Simulation summary

uncovered (111) face of iridium, C atom (bonded to H and 2 C, and to Ir of the surface; C-C 1.49 to 1.51 Å, C-surface Ir 2.08 Å; one of 2 alike) of intact adsorbed CoCp2, at a coverage of 0.98/nm²
functional: RPBE ΔSCF on r²SCAN+rVV10 geometries
remark: its lab check passed, but had no case like this; partly dissociated, with a bond stretched by over 18%
C 1s binding energy (referenced to the Fermi level, calibrated to one measured line): 283.73 eV

SiO<sub>2</sub> (amorphous, 4.1 surface OH per nm²), C atom (in a molecule with no bond to the surface; bonded to O and 2 C) of intact adsorbed acetone, at a coverage of 0.69/nm²
functional: PBEsol ΔSCF on r²SCAN+rVV10 geometries
remark: its lab check passed, but had no case like this; one small patch, and a learned potential made the glass; the surface is metastable, as it has a lower form; at best metastable, as a reacted form is lower; less sure, as electrons probably drifted into a level that the hole pulls down
binding energy E<sub>b</sub> of the carbon 1s level with respect to the vacuum level of the surface without adsorbates (calibrated to one measured line): 294.15 eV

uncovered (0001) face of ruthenium, C atom (bonded to 2 C and S, and to Ru of the surface) of intact adsorbed PhSH, at a coverage of 0.99/nm²
functional: r²SCAN ΔSCF on r²SCAN+rVV10 geometries
remark: its lab check passed, but had no case like this; at best metastable, as a reacted form is lower
C 1s binding energy (referenced to the Fermi level, calibrated to one measured line): 285.01 eV

gaseous ethyldimethylamine (NEtMe2), C atom (bonded to 2 H, N and C), molecule in vacuo
functional: HSE06 ΔSCF on r²SCAN+rVV10 geometries
C 1s BE (vs. E<sub>vac</sub>, one-point calibration to experiment): 291.24 eV
C 1s chemical shift referenced to the carbon atom bonded to 4 H in the free CH<sub>4</sub> molecule: 0.40 eV